First-principles data

ordered SnS1.5Se0.5 (Cm), 2D form, 1-layer-thick film by PBE0@PBE => calculated minimum direct band gap 2.585 eV
CdS, (11-20) film, about 8 Å thick, with Se for the outermost S by HSE06@PBE => calculated minimum direct band gap 2.576 eV
PtNiAl3 (P3m1), (11-20)-oriented surface, film thickness 4.1 Å by WC => WF 4.57 eV
TiMoS2Te2 (P-6m2), Bi substituting for Mo, 25% Bi by rev-vdW-DF2 => electronic density of states near the Fermi level (within about 0.4 eV) 0.621 states/eV per atom